{"compound": "PbBi", "space_group": "#123", "system": "in the NaBi lattice", "method": "PW91", "density of states N(E) averaged over approximately EF ± 0.2 eV [states/eV per atom]": 0.511}
{"compound": "CoNi2Cu2", "space_group": "#160", "system": "biaxially strained by -0.75% in the (0001) plane", "method": "r2SCAN", "density of states N(E) averaged over approximately EF ± 0.2 eV [states/eV per atom]": 0.786, "degree of spin polarisation around EF [%]": -59.36, "maximum site-projected spin moment [μ_B]": 1.985, "energy difference ΔE with respect to the unstrained lattice [meV per atom]": 1.692, "direction-averaged in-plane stress σip (positive for tension) [GPa]": -3.383}
{"compound": "Sn5Si3", "space_group": "#156", "system": "at 2 GPa", "method": "PBE", "density of states N(E) averaged over approximately EF ± 0.2 eV [states/eV per atom]": 0.480}
{"compound": "PdTeSe", "space_group": "#156", "system": "(11-20)-plane biaxial strain: +2%, cell clamped out of plane", "method": "PBE+D3(BJ)", "density of states N(E) averaged over approximately EF ± 0.2 eV [states/eV per atom]": 0.489, "energy difference ΔE with respect to the unstrained lattice [meV per atom]": 7.387, "direction-averaged in-plane stress σip (positive for tension) [GPa]": 2.887}
{"compound": "TiN", "space_group": "Fm-3m", "system": "on the lattice of HfN", "method": "PBE", "density of states N(E) averaged over approximately EF ± 0.2 eV [states/eV per atom]": 0.574, "average electron speed at the Fermi level [10⁵ m/s]": 5.540, "unscreened plasma energy averaged over polarisation directions [eV]": 6.405, "product of resistivity and electron mean free path, averaged over directions [10⁻¹⁶ Ω m²]": 6.886}
{"compound": "MoReS3Se", "system": "sheet, -0.75% uniaxial strain along the shortest lattice vector", "method": "PBE", "density of states N(E) averaged over approximately EF ± 0.2 eV [states/eV per atom]": 0.444}
{"compound": "AgSnF6", "space_group": "#2", "method": "PBE", "density of states N(E) averaged over approximately EF ± 0.2 eV [states/eV per atom]": 0.599}
{"compound": "Ta2Nb4C3", "space_group": "#12", "system": "C2/m chemical order, 44% hetero-pairs", "method": "PBE", "density of states N(E) averaged over approximately EF ± 0.2 eV [states/eV per atom]": 0.341}
{"compound": "IrPtSi2", "space_group": "#31", "system": "under uniaxial strain of -2.25% in the [010] direction", "method": "r2SCAN", "density of states N(E) averaged over approximately EF ± 0.2 eV [states/eV per atom]": 0.121}
{"compound": "MoPAs", "space_group": "Cmc21", "method": "r2SCAN", "density of states N(E) averaged over approximately EF ± 0.2 eV [states/eV per atom]": 0.159}
{"compound": "TiTaGe2", "space_group": "#123", "method": "r2SCAN", "density of states N(E) averaged over approximately EF ± 0.2 eV [states/eV per atom]": 0.693, "average electron speed at the Fermi level [10⁵ m/s]": 4.033}
{"compound": "Pb7Sn", "space_group": "#156", "method": "r2SCAN", "density of states N(E) averaged over approximately EF ± 0.2 eV [states/eV per atom]": 0.240}
{"compound": "PtNiAgCu5", "space_group": "#25", "system": "ε = +1.5% along [001], all other strain components zero", "method": "PBEsol", "density of states N(E) averaged over approximately EF ± 0.2 eV [states/eV per atom]": 0.479, "energy difference ΔE with respect to the unstrained lattice [meV per atom]": 1.677, "stress along the uniaxial loading direction (positive for tension) [GPa]": 3.144}
{"compound": "WSnSe4", "space_group": "#187", "method": "PBE", "density of states N(E) averaged over approximately EF ± 0.2 eV [states/eV per atom]": 0.320}
{"compound": "Ba2ZrFeO6", "space_group": "#225", "method": "r2SCAN", "density of states N(E) averaged over approximately EF ± 0.2 eV [states/eV per atom]": 0.158, "degree of spin polarisation around EF [%]": 99.99, "maximum site-projected spin moment [μ_B]": 3.557}
{"compound": "KFe2BiAs", "space_group": "#107", "system": "biaxially strained by +0.75% in the (100) plane", "method": "r2SCAN", "density of states N(E) averaged over approximately EF ± 0.2 eV [states/eV per atom]": 0.459, "degree of spin polarisation around EF [%]": -1.98, "maximum site-projected spin moment [μ_B]": 2.322}
{"compound": "NbWC2", "space_group": "#166", "method": "WC", "density of states N(E) averaged over approximately EF ± 0.2 eV [states/eV per atom]": 0.413, "average electron speed at the Fermi level [10⁵ m/s]": 7.032}
{"compound": "MnFe3Ni4", "space_group": "#10", "system": "biaxially strained by -1.5% in the (001) plane", "method": "AM05", "density of states N(E) averaged over approximately EF ± 0.2 eV [states/eV per atom]": 0.970, "degree of spin polarisation around EF [%]": 22.64, "maximum site-projected spin moment [μ_B]": 2.414}
{"compound": "VZrC2", "space_group": "#123", "system": "in the HfZrC2 lattice", "method": "LDA", "density of states N(E) averaged over approximately EF ± 0.2 eV [states/eV per atom]": 0.612, "average electron speed at the Fermi level [10⁵ m/s]": 3.333, "maximum site-projected spin moment [μ_B]": 0.000}
{"compound": "V4WCN4", "space_group": "#156", "method": "PBEsol", "density of states N(E) averaged over approximately EF ± 0.2 eV [states/eV per atom]": 0.308}
{"compound": "BaMgGe", "space_group": "#129", "method": "LDA", "density of states N(E) averaged over approximately EF ± 0.2 eV [states/eV per atom]": 0.121}
{"compound": "dicobalt arsenide (Co2As)", "space_group": "#129", "method": "PBEsol", "density of states N(E) averaged over approximately EF ± 0.2 eV [states/eV per atom]": 1.268, "degree of spin polarisation around EF [%]": -58.85, "maximum site-projected spin moment [μ_B]": 0.563}
{"compound": "NiCu2Al5", "space_group": "Pmm2", "method": "PBE", "density of states N(E) averaged over approximately EF ± 0.2 eV [states/eV per atom]": 0.385}
{"compound": "ZrNbCl6", "space_group": "Fm-3m", "method": "PBEsol", "density of states N(E) averaged over approximately EF ± 0.2 eV [states/eV per atom]": 0.625}
{"compound": "HfPbPBr", "system": "sheet", "method": "r2SCAN", "density of states N(E) averaged over approximately EF ± 0.2 eV [states/eV per atom]": 0.372}
{"compound": "CoAu2InSn", "space_group": "P3m1", "method": "LDA (VWN)", "density of states N(E) averaged over approximately EF ± 0.2 eV [states/eV per atom]": 1.284, "degree of spin polarisation around EF [%]": -69.60, "maximum site-projected spin moment [μ_B]": 1.513}
{"compound": "MoW", "space_group": "#65", "method": "WC", "density of states N(E) averaged over approximately EF ± 0.2 eV [states/eV per atom]": 0.543, "average electron speed at the Fermi level [10⁵ m/s]": 7.583}
{"compound": "Ga2AlN2As", "space_group": "#156", "method": "revPBE", "density of states N(E) averaged over approximately EF ± 0.2 eV [states/eV per atom]": 0.144}
{"compound": "1T-titanium ditelluride", "space_group": "#164", "method": "PBE", "density of states N(E) averaged over approximately EF ± 0.2 eV [states/eV per atom]": 0.449, "average electron speed at the Fermi level [10⁵ m/s]": 3.751}
{"compound": "BiSb3SeTe5", "space_group": "Imm2", "method": "LAK", "density of states N(E) averaged over approximately EF ± 0.2 eV [states/eV per atom]": 0.549}
{"compound": "IrNiSi2", "space_group": "#25", "method": "WC", "density of states N(E) averaged over approximately EF ± 0.2 eV [states/eV per atom]": 0.286, "average electron speed at the Fermi level [10⁵ m/s]": 5.427}
{"compound": "In2AlN2Sb", "space_group": "#44", "method": "r²SCAN+rVV10", "density of states N(E) averaged over approximately EF ± 0.2 eV [states/eV per atom]": 0.174}